ωB97M-V//r2SCAN+rVV10 gives the reaction [C6H6N]* + LaCp3 → C5H5* + [C6H6N]La(C5H5)2 (LaCp3 = tris(cyclopentadienyl)lanthanum) at a full inhibitor layer of aniline (bound by aniline + OH* → C6H6N* + H2O; 4.2 per nm²) on amorphous HfO2 with 6.7 OH per nm² (1.19 nm² cell) (remark: not checked against measurements; one patch of a glass that a learned potential made) a reaction energy from the separated reactants to the adsorbed products of 0.36 eV and a net reaction energy with reactants and products at infinite separation of 2.03 eV. r2SCAN+rVV10 gives the reaction Hf(OiPr)4 → C12H27HfO4* + H* (by C-H scission; Hf(OiPr)4 = tetraisopropoxohafnium) at a full inhibitor layer of butanethiol (bound by BuSH → C4H9S* + ½ H2; 6.1 per nm²), less one molecule per cell, on bare W(110) (1.48 nm² cell) (remark: the reference layer relaxed to a lower form) a reacting C-H distance at the transition state of 1.64 angstrom, a reacting H-W distance at the transition state of 1.84 angstrom and a reacting C-W distance at the transition state of 2.60 angstrom. transition-state theory on rev-vdW-DF2//r2SCAN+rVV10 gives Mo(CO)6 adsorbed on a full inhibitor layer of ethanethiol (bound by EtSH → C2H5S* + ½ H2; 5.0 per nm²) on TiN (100), bare (1.78 nm² surface unit cell, gas-phase pressure of 10 Pa) (remark: not checked against measurements; its electronic state is in doubt; with estimated vibrations) a log10 of the equilibrium site occupancy (fraction of sites) by the intact molecule at 250 °C, neglecting reactions of -10.4. r2SCAN+rVV10 predicts that the reaction C4H11O3Si* + H2O → Si(nBu)(OH)3 + OH* at a full inhibitor layer of butyltrihydroxysilane (bound by Si(nBu)(OH)3 → SiC4H11O3* + ½ H2; 5.4 per nm²) on pristine Cu(111) (surface cell area 1.48 nm²) has a d_TS(H–O) of the bond formed in the reaction of 1.17 angstrom, an O–H separation at the saddle point for the bond that breaks of 1.21 angstrom, an O-Cu interatomic distance at the TS geometry (shorter of two bonds broken in the reaction) of 2.19 angstrom, a longer of the two scissile O–Cu bond lengths in the TS geometry of 2.33 angstrom, a lower bound on the imaginary frequency along the reaction coordinate at the transition state of 193 cm-1 and a ΔZPE‡ relative to the separated reactants of 0.01 eV.